| crystal | system | functional | shortest K–Se interatomic distance [angstrom] | E$_{def}$(sheet) [eV] |
|---|---|---|---|---|
| one K atom on suspended single-layer 1H-MoSe$_2$ with one O substituting for Se on the upper side | at the saddle point for penetration through the sheet | r²SCAN+rVV10 | 2.69 | 6.04 |